crystal	space group	case	method	remark	result
ZrTiPd2	-	(110) film, thickness ≈ 13 Å, indices referred to the ordered cell, Zn substituted for the outermost Pd	HSE06	doubtful	electron work function 3.82 eV
Co5Pd	P-3m1	Pt-for-Pd substitution, 25% Pt substitution	PBEsol	-	density of states within about 0.4 eV of the Fermi energy 0.976 states/eV per atom; spin polarization near E_F -49.76 %; total magnetic moment per cell 33.67 μ_B; maximum site-projected spin moment 1.809 μ_B